formula, space group, case, functional, remark, result
4H-silicon carbide, No. 186, "P_{Si}-V_{C} associate, lowest-energy configuration for each charge state", DD-r2SCAN, not checked against measurements, "relaxation volume in charge state 0 -2.0 Å3; slope of the defect formation energy versus biaxial strain in the (001) plane (tensile positive) for charge state 0 242 meV/%; rate of change of the formation energy with uniaxial-stress tensile strain along [100], q = 0, lowest value over orientations 45 meV/%; rate of change of the formation energy with uniaxial-stress tensile strain along [100], q = 0, highest value over orientations 200 meV/%"
single O2 molecule in an interstitial position in amorphous 1:3 In-Zn oxide, -, "charge -2, as a peroxide ion, with O bonded to Zn at 2.00 Å, Zn at 2.17 Å, Zn at 2.21 Å, and O bonded to Zn at 2.15 Å, Zn at 2.15 Å, Zn at 2.35 Å", r²SCAN, a learned potential made the glass; in a larger cell the conduction band may take its electrons, d_O–O 1.506 Å; highest harmonic wavenumber of the defect with the host atoms frozen 841 cm-1; mean Bader charge on those oxygen atoms -0.72 e
gas-phase reaction BH2(nPr) → BH2 + nPr, -, -, ωB97M(2)//PBE0-D3(BJ), not checked against measurements, bond dissociation enthalpy at 298 K 433.8 kJ/mol
CH2CCH2/Mo(321), -, -, optB88-vdW//rev-vdW-DF2, the same calculation in rev-vdW-DF2 missed its lab check, energy of adsorption (negative = exothermic) -2.80 eV; formation energy ΔEf with respect to gaseous CH4 and H2 1.84 eV
"hcp Ru(0001) with an O coverage of 14.8 atoms/nm², randomly deposited and annealed", -, "ensemble average over 2 supercells, each 101 Å² in surface area", r2SCAN + Boltzmann transport, this method missed its lab check, "fraction of drift momentum lost in surface scattering, 1 - p (0 if specular) 0.519; Δρ·d per surface, thick-film limit 3.71 μΩ cm nm"
vitreous La2O3, -, "reaction La-O + HF → La-F + H-O of one molecule with one La-O bond, at one 2.46 Å bond picked as typical, with the attacked La bonded to 7 O, and the leaving O to 4 La at angles of 104°, 106° and 135° to the bond, in the product", r2SCAN+rVV10, a learned potential made the glass; other bonds change too; the molecule falls apart with no barrier, leaving-group distance d(La–O_lg) at the attacked La 3.09 Å; distance of the molecule's fluorine atom from the attacked lanthanum atom 2.62 Å; r(F_mol···H_transferred) 1.60 Å; O(leaving)–H(transferred) distance 0.98 Å
Ti2AlC, P63/mmc, "Co migration by the vacancy mechanism, on Al's site, paired with a vacancy of Al", optB86b-vdW on r2SCAN geometries, the same calculation in r2SCAN missed its lab check; a lower path may be missing, Q at fixed vacancy concentration 0.57 eV
atomic H adsorbed on Ir(111) precovered with 2.5 (MeCp) per nm², -, periodic surface cell of 1.61 square nanometres, rev-vdW-DF2, this method missed its lab check on clean surfaces; the clean surface's cell may differ in width, adsorption energy difference from the bare surface (positive if weaker) 0.06 eV
interstitial H in amorphous In-Ga-Zn oxide (In:Ga:Zn = 2:1:2), -, -, DD-PBE0, a learned potential made the glass; not checked against measurements; only 4 of 28 sites gave a value; in r2SCAN it would probably ionise first at some sites; a larger cell would probably lower r2SCAN's barrier at most sites, "standard deviation over sites of the lowest single-hop barrier, charge -1, from H on metal to a hydroxyl 0.22 eV"
clean Cu(111), -, "intact adsorbed SbCl3, adsorbed at a surface density of 1.14 × 10¹⁴ per cm²", r2SCAN on r2SCAN+rVV10 geometries, "at best metastable, as a reacted form is lower", WF after adsorption 5.25 eV
H adatom on free-standing monolayer SnS (puckered), -, -, rev-vdW-DF2, not checked against measurements, binding energy of the free neutral atom to the sheet (positive if bound) 1.15 eV
"clean NiSi(010) (Pnma setting, b the shortest axis)", -, "surface Ni atom (bonded to 4 Si, and to Cl and Ta of the adsorbate; 0.3 Å above the adsorbate-free surface's top heavy atom) beside intact adsorbed TaCl5, adsorbed at a surface density of 0.89 × 10¹⁴ per cm²", RPBE ΔSCF on r2SCAN+rVV10 geometries, "its lab check passed, but had no case like this; the thin slab distorts; the surface is metastable, as it has a lower form; its calibration, in a metal, may not carry over; at best metastable, as a reacted form is lower", "Ni 2p3/2 binding energy (referenced to the Fermi level, calibrated to one measured line) 853.11 eV"
"HF adsorbed on diamond(111), with one H on each top C atom", -, "coverage 1.14 per nm², intact", RPA+rSE@PBEsol//r2SCAN+rVV10, not checked against measurements, "adsorption energy, defined as E(adsorbate/surface) − E(surface) − E(free adsorbate) -0.10 eV"
first transition state of In-P bond breaking in the aqueous etching of InP by H2SO4 (modeled with the In(OH)2(H2O)-PH2 cluster), -, "3 further explicit waters, etchant at 1 mol/L, its parts already together, a path on which the metal first binds the new group; at this point: In-O forms", B3LYP-D4/C-PCM, -, In(central)–P(leaving) bond length 2.504 Å; imaginary frequency magnitude 68 cm-1; bond-forming In–O distance 3.105 Å; angle between the forming bond and the leaving-group bond 177 °
gas-phase reaction e + InCl(OH) → OH⁺ + InCl + 2e, -, -, PBE0-D3(BJ)//ωB97X-D3(BJ), not checked against measurements, thermochemical onset at 0 K 14.55 eV
gaseous Cu(CO), -, name: carbonylcopper, r2SCAN-D4//ωB97X-D3(BJ), not checked against measurements; a ground state's spin is unsure, AEA to a weakly bound anionic complex of fragments 0.43 eV; negative-ion vertical detachment energy (ion made up of loosely held fragments) 1.35 eV
"thermal ALD of RuAl on Al-terminated RuAl(100) from Ru(Me-amd)2(CO)2, then Al(CH3)2Cl, then H2", -, "doses: 10 Pa for 2 s then 100 Pa for 10 s then 100 Pa for 10 s, with 5 s purges, Me-amd: N,N'-dimethylacetamidinate", a mean-field microkinetic model on optB88-vdW//rev-vdW-DF2 (worse than guessing on published processes), "this model missed its lab check; depends on steps whose barriers are unknown; growth from the precursor alone may be false; the precursor already loosens a ligand as it lands; the model has no sink for the precursor's carbon, so any that stays limits growth; self-limited growth, off the film's composition, with solid AlN favoured", net growth per cycle (GPC) of Al at 400 °C 1.2 atoms/nm²; net growth per cycle (GPC) of Ru at 400 °C 0.61 atoms/nm²
aluminum nitride, No. 186, "nitrogen recoil atom, hexagonal wurtzite lattice, struck atom bound to 4 aluminum atoms, cell of 192 atoms at 0 K, knocked in the [-1 0.57 0.43 0.55] direction, 33° from heading straight for a bonded atom, initial line of flight missing the aluminum atom 1.6 Å ahead by 1.0 Å", r2SCAN molecular dynamics, not checked against measurements, excess energy of the relaxed damaged cell over the undamaged cell following a recoil of 20.6 eV 9.58 eV
the gas-phase dissociative ionization e⁻ + MoCp2 → MoCp⁺ + Cp + 2 e⁻, -, -, PBE0-D3(BJ)//ωB97X-D3(BJ), not checked against measurements, thermochemical onset at 0 K 11.10 eV
Cl-covered Si(001)-2×1, -, "neutral S atom on Si's site, 2.36 nm² cell", rev-vdW-DF2//r2SCAN+rVV10, r2SCAN+rVV10 missed its lab check, "ΔE_seg (L9 → L3, trough site between dimer rows), <0 favourable 0.11 eV; E(layer 4, between dimer rows) − E(layer 9) 0.01 eV; E(layer 4, under a dimer row) − E(layer 9) -0.10 eV; segregation energy from the ninth to the sixth atomic layer, negative if favourable 0.00 eV; segregation energy from the ninth atomic layer to the top atomic layer, with that site's Cl gone to the gas as ½ Cl2 (negative if favourable) 0.45 eV"
bare Ti(0001), -, "reaction MoO2Cl2 → MoO2Cl* + Cl* (dissociative adsorption), 1.19 nm² cell", r2SCAN+rVV10, not checked against measurements; other bonds change too; r2SCAN+rVV10's magnetism here may be an artefact, "reaction energy with the separated reactants as the zero of energy, to the product -9.54 eV"
amorphous-phase In2O3, -, "O atom (bonded to 3 In; 3.25 Å from the defect) at an O vacancy (charge 0; the missing O was bonded to 4 In; nearest metals In at 1.8 Å, In at 2.0 Å, In at 2.6 Å, In at 3.0 Å and In at 3.7 Å)", r²SCAN, such values missed their lab check; a learned potential made the glass; it may ionize in a larger cell, ¹⁷O quadrupolar coupling constant C_Q 5.71 MHz; EFG asymmetry parameter η 0.19
amorphous InGaZnO4 of low density (4.75 g/cm³), -, "O atom (bonded to 1 In and 2 Zn; 3.97 Å from the defect) at interstitial H (charge -1; as a hydroxyl; nearest metals Zn at 2.6 Å, In at 2.8 Å, In at 2.8 Å, Zn at 2.9 Å and Zn at 3.1 Å)", LAK on r2SCAN geometries, "such values missed their lab check; a learned potential made the glass; it may ionize in a larger cell; metals trap two of the electrons, and in HSE06 such forms are almost never as stable as charge +1", ¹⁷O quadrupolar coupling constant C_Q 5.85 MHz
gas-phase reaction RuOF2 → RuF2 + O, -, -, r2SCAN-D4//PBE0-D3(BJ), not checked against measurements; a ground state's spin is unsure; spin-orbit coupling is treated only roughly, reaction enthalpy ΔrH at T = 298 K 441.4 kJ/mol
beta-silicon nitride, No. 176, "Au_{i} defect, lowest-energy configuration for each charge state", DD-r2SCAN, not checked against measurements, "E(0/-) - E_VBM 4.11 eV; pressure dependence of the (0/-1) level above EV, d(ET − EV)/dP 0 meV/GPa; pressure coefficient of the (0/-1) transition level relative to the conduction band, as depth below the CBM 14 meV/GPa"
isolated neutral Ni–La atom pair, -, "energies in the center-of-mass system, classical scattering by the repulsive branch of the lowest state identified", scalar-relativistic CCSD(T), "not checked against measurements; less sure, as one determinant describes the pair poorly", σMT(E = 100 eV) 4.09 Å²; σMT(E = 300 eV) 2.70 Å²; σMT(E = 1000 eV) 1.56 Å²; σMT(E = 3000 eV) 0.831 Å²
adsorbed HfI4 on a bare α-Al2O3 (0001) surface, -, "molecular adsorbate, areal density 0.73 nm⁻²", r2SCAN+rVV10, "not checked against measurements; at best metastable, as a reacted form is lower in r2SCAN+rVV10", "adsorption energy, defined as E(adsorbate/surface) − E(surface) − E(free adsorbate) -4.04 eV"
LiPt7, No. 225, "single-crystalline, specularity parameter p = 0, average over crystal orientations", r2SCAN + a Boltzmann size-effect model, not checked against measurements; its bulk resistivity comes from a calculation that missed its lab check, "ρ_film (5 nm, 295 K) 16.8 uOhm cm; ρ_film (10 nm, 295 K) 13.9 uOhm cm; ρ_film (20 nm, 295 K) 12.4 uOhm cm; ρ_film (50 nm, 295 K) 11.6 uOhm cm"
alpha-quartz SiO2, P3221, "C on Si's site next to Ge on Si's site, charge 0, atom: O with 1 C at 1.41 Å and 1 Ge at 1.77 Å, 1.4 Å from the defect", r²SCAN, -, ground-state partial charge on oxygen from Bader analysis -1.20 e; shift in the QTAIM atomic charge of O from its value in the defect-free crystal 0.43 e
amorphous HfO2 with 6.7 OH per 100 Å² of surface, -, "tetrakis(dimethylamido)hafnium adsorbed on a full inhibitor layer of butylphosphonic acid (bound by BuPO3H2 + OH* → PC4H10O3* + H2O; 3.3 per nm²), 1.19 nm² periodic slab model", HSE06-D3(BJ)//r2SCAN+rVV10, not checked against measurements; one patch of a glass that a learned potential made, "molecular adsorption energy, E(surface + molecule) − E(surface) − E(molecule) -0.80 eV"
pristine m-ZrO2(-111) after substitution of S for 1.5 O/nm², -, "reaction O(surface) + H2S(g) → S(surface) + H2O(g), in-plane supercell area: 1.33 nm2", HSE06//r2SCAN+rVV10, not checked against measurements, "coverage-averaged reaction energy, 0 → this coverage -0.47 eV; average reaction energy from 0.8 per nm² to this coverage -0.39 eV"
In-Ga-O in the amorphous phase (In:Ga at. ratio 3:1), -, "O atom (bonded to 2 In and 1 Ga; 3.64 Å from the defect) at interstitial H (charge -1; as H on metal; nearest metals In at 1.9 Å, In at 2.0 Å, In at 3.2 Å, In at 3.4 Å and In at 3.5 Å)", r²SCAN, "not checked against measurements; a learned potential made the glass; usually not the lowest form at this charge; without the cell's charged background, about 0.2 eV higher per unit of positive charge; with the core hole its sign may differ", "initial-state oxygen 1s core-electron binding energy minus its mean value in the film without defects 0.04 eV; ΔEB(O 1s, initial state) with respect to the same site in the defect-free cell -0.17 eV"